First-principles data

ordered Ta<sub>1.5</sub>Nb<sub>0.5</sub>Se<sub>1.5</sub>S<sub>1.5</sub> in Pm, No. 6 by WC -> density of states within about 0.4 eV of the Fermi level 0.434 states/eV per atom
Au2 Ga2 Sc1 Y1(11-20) surface in P-3m1, No. 164, 4.4 Å thick film by optB88-vdW -> density of states within about 0.2 eV of the Fermi level 1.006 states/eV per atom
Ca1 O3 Sr2 in Fddd, No. 70 by M05 -> theoretical widest gap near the Fermi level 6.154 eV, theoretical gap between filled and empty levels 6.154 eV
NbRu3 in P63/mmc, (0001) surface, 6.5 Å film by DFT (r2SCAN) -> work function 4.56 eV
MgIr4NiGa2 in P4/mmm, neutral Ir-on-Ni antisite, 32-atom cell by DFT (PBEsol) -> density of states within about 0.4 eV of the Fermi level 0.646 states/eV per atom, spin polarisation near the Fermi level -8.21 %, net spin moment of the cell 2.89 μB, largest spin moment on one atom 0.715 μB
Ba2HoNbO6 in Fm-3m, (110) surface, 11.9 Å film by hybrid DFT (HSE06) -> ionization potential 6.04 eV
BaHfS<sub>3</sub> (barium hafnium sulfide) in R-3c, No. 167, neutral vacancy on the S sublattice, 30-atom cell, chemical potentials of the pure elements by r²SCAN+rVV10 -> defect formation energy 4.04 eV
Al3 Ga3 P1 Sb5 in Pmm2, No. 25, neutral vacancy on the Al sublattice (site 3 of 3), 24-atom cell, chemical potentials of the pure elements by DFT (PBEsol) (remark: doubtful) -> defect formation energy 2.11 eV